Computed values

Within TPSS, CuCdZn2O4 (space group P3m1) is found to have a density of states within about 0.4 eV of the Fermi level of 0.356 states/eV per atom, a spin polarisation near the Fermi level of -49.03 % and a largest spin moment on one atom of 0.573 μB.